{"compound": "tetragonal Si₃CGe₂", "space_group": "P4̄m2", "method": "r²SCAN-L", "remark": "doubtful: it includes the strain energy of another functional's geometry", "formation energy per atom [eV per atom]": 0.29}
{"compound": "monoclinic C₇H₃F₂N", "space_group": "P2₁/m", "method": "r²SCAN+D3(BJ)", "formation energy per atom [eV per atom]": -0.28}
{"compound": "orthorhombic HfPtO₄", "space_group": "Cmmm", "method": "HSE", "remark": "doubtful: it includes the strain energy of another functional's geometry", "formation energy per atom [eV per atom]": -2.11}
{"compound": "hexagonal Nb₂Fe₃Co", "space_group": "P6₃/mmc", "method": "r²SCAN", "remark": "doubtful: it includes the strain energy of another functional's geometry", "formation energy per atom [eV per atom]": 0.03}
{"compound": "trigonal BaSiV₂O₈", "space_group": "P3̄m1", "method": "GGA-PBEsol", "formation energy per atom [eV per atom]": -2.73}
{"compound": "orthorhombic Fr₃RbCu₄", "space_group": "Pmmm", "method": "r²SCAN", "formation energy per atom [eV per atom]": 0.59}
{"compound": "trigonal ordered In₀.₅Al₀.₅N", "space_group": "P3̄m1", "method": "DFT-LDA", "formation energy per atom [eV per atom]": -0.66}
{"compound": "monoclinic K₄LiCuAsP", "space_group": "Cm", "method": "PET-OMAD-S (machine-learned potential)", "formation energy per atom [eV per atom]": -0.38}
{"compound": "monoclinic Mg₆O₅Se", "space_group": "C2/m", "method": "MACE-MPA-0 (machine-learned potential)", "formation energy per atom [eV per atom]": -2.34}
{"compound": "rhombohedral Sc₄Pt₂PdCu", "space_group": "R3̄m", "method": "BEEF-vdW", "remark": "doubtful: it includes the strain energy of another functional's geometry", "formation energy per atom [eV per atom]": -0.91}
{"compound": "tetragonal Pt₅PbP", "space_group": "P4/mmm", "method": "GGA-PBEsol", "formation energy per atom [eV per atom]": -0.25}
{"compound": "cubic BaFe₄InO₇", "space_group": "F4̄3m", "method": "rMS-RPBEl", "remark": "not the ground state; doubtful: it includes the strain energy of another functional's geometry", "formation energy per atom [eV per atom]": -1.33}
{"compound": "orthorhombic MoN", "space_group": "Pnma", "method": "DFT-LDA", "remark": "doubtful: it includes the strain energy of another functional's geometry", "formation energy per atom [eV per atom]": -0.82, "measured": "MoN (phase not stated): formation enthalpy = -17 kcal/mol"}
{"compound": "Y4IrS3", "space_group": "Cmmm", "method": "r²SCAN", "formation energy per atom [eV per atom]": -1.93}
{"compound": "rhombohedral Cd₃Y₂O₆", "space_group": "R3m", "method": "GGA-PBEsol", "formation energy per atom [eV per atom]": -2.17}
{"compound": "orthorhombic Ba₂Pd₃P₃", "space_group": "Immm", "method": "GGA-PBEsol", "formation energy per atom [eV per atom]": -0.91}
{"compound": "orthorhombic Pt₆GeSi₂", "space_group": "Cmmm", "method": "AM05", "remark": "doubtful: it includes the strain energy of another functional's geometry", "formation energy per atom [eV per atom]": -0.56}
{"compound": "tetragonal ordered Sc₀.₅In₀.₂₅Al₀.₂₅N", "space_group": "P4mm", "method": "RPA@r²SCAN", "formation energy per atom [eV per atom]": -1.26}
{"compound": "orthorhombic ErRu₂GaC", "space_group": "Cmcm", "method": "GGA-PBEsol", "formation energy per atom [eV per atom]": -0.36}
{"compound": "Co2Pt2Cu3", "space_group": "I4mm", "method": "r²SCAN", "formation energy per atom [eV per atom]": -0.03}
{"compound": "orthorhombic Ag₇Al", "space_group": "Pmmm", "method": "r²SCAN", "formation energy per atom [eV per atom]": -0.02}
{"compound": "rhombohedral TiSnTaS₆", "space_group": "R3", "method": "optB88-vdW", "remark": "doubtful: it includes the strain energy of another functional's geometry", "formation energy per atom [eV per atom]": -1.07}
{"compound": "orthorhombic MgZr₃Ir₂NiGa₂", "space_group": "Amm2", "method": "AM05", "remark": "doubtful: it includes the strain energy of another functional's geometry", "formation energy per atom [eV per atom]": -0.69}
{"compound": "rhombohedral Mo₄ReS₆Te₄", "space_group": "R3m", "method": "rev-vdW-DF2", "formation energy per atom [eV per atom]": -0.56}